Calculated properties

NbNi5Cu2 (I4/mmm)
functional: r2SCAN meta-GGA
magnetic moment: 0.10 μ_B/atom

Sc5SbSe5 (Cm)
functional: r2SCAN meta-GGA
magnetic moment: 0.00 μ_B/atom

gamma-Ge3N4
functional: r2SCAN+rVV10
magnetic moment: 0.00 μ_B/atom

SnFeLaSrO6 (Pc)
functional: r2SCAN+U
magnetic moment: 0.00 μ_B/atom

CuIn2AsS2 (I-4m2)
functional: r2SCAN meta-GGA
magnetic moment: 0.00 μ_B/atom

Ag2SrGeSe4 (I222)
functional: r2SCAN+rVV10
magnetic moment: 0.00 μ_B/atom

Sr4GeAs4 (P-43n)
functional: r2SCAN+rVV10
magnetic moment: 0.00 μ_B/atom

AlNi4Mg3Y16 (R3m)
functional: r2SCAN meta-GGA
remark: the magnetic order is undecided
magnetic moment: 0.04 μ_B/atom

CaYAlO4 (I4mm)
functional: r2SCAN meta-GGA
magnetic moment: 0.00 μ_B/atom

BiAl4As3 (P-43m)
functional: r2SCAN+rVV10
magnetic moment: 0.00 μ_B/atom

SrTeO4 (P2_1/c)
functional: r2SCAN+rVV10
magnetic moment: 0.00 μ_B/atom

ScSbS3 (Pnma)
functional: r2SCAN meta-GGA
magnetic moment: 0.00 μ_B/atom

Mn8Ge (I4/mmm)
functional: DFT (PBEsol)
magnetic moment: 0.00 μ_B/atom

ZrTi5N4 (C2/m)
functional: r2SCAN meta-GGA
magnetic moment: 0.00 μ_B/atom

Cu3EuSr2O7 (Pmmm)
functional: r2SCAN meta-GGA
magnetic moment: 0.00 μ_B/atom

Al6Cd4O12Te (I-43m)
functional: r2SCAN meta-GGA
magnetic moment: 0.00 μ_B/atom

tetragonal MnLiO2 (I4_1/amd)
functional: r2SCAN meta-GGA
magnetic moment: 0.00 μ_B/atom

ReTa2 (P-3m1)
functional: r2SCAN meta-GGA
magnetic moment: 0.00 μ_B/atom

Cu4Pd8Sr (I4/mmm)
functional: r2SCAN meta-GGA
magnetic moment: 0.00 μ_B/atom

TiTe5 (Cmcm)
functional: r2SCAN+D4
magnetic moment: 0.00 μ_B/atom

Sn2Ho2O7 pyrochlore
functional: r2SCANh
remark: 4f moments left out
magnetic moment: 0.00 μ_B/atom

ZnCo2Lu2 (Cmmm)
functional: r2SCAN meta-GGA
magnetic moment: 0.00 μ_B/atom

Th4N (Pm-3m)
functional: r2SCAN meta-GGA
magnetic moment: 0.00 μ_B/atom

SbP2O7 (P2_1/c)
functional: r2SCAN meta-GGA
magnetic moment: 0.00 μ_B/atom

Sn2TiO6 (P-42_1m)
functional: r2SCAN meta-GGA
magnetic moment: 0.00 μ_B/atom

Ag2W2O7 (P-1)
functional: r2SCAN+rVV10
magnetic moment: 0.00 μ_B/atom

RhNi2Y6 (Immm)
functional: r2SCAN meta-GGA
magnetic moment: 0.00 μ_B/atom

ZnHf (Pm-3m)
functional: r2SCAN meta-GGA
magnetic moment: 0.00 μ_B/atom

ZnIr3 (Imm2)
functional: r2SCAN meta-GGA
magnetic moment: 0.00 μ_B/atom

CuIn5Se8 (P-42m)
functional: r2SCAN meta-GGA
magnetic moment: 0.00 μ_B/atom

Fe3MnO5 (Cmcm)
functional: r2SCAN+U
remark: the magnetic order is undecided
magnetic moment: 0.00 μ_B/atom

κ-Ga2O3
functional: r2SCAN meta-GGA
magnetic moment: 0.00 μ_B/atom